First-principles data

Q: What does r2SCAN give for V7Cr in I4/mmm?
A: The colour CIELAB (L*) is 79, the colour CIELAB (a*) is -3, the colour CIELAB (b*) is 3 and the colour CIELAB (C*) is 4.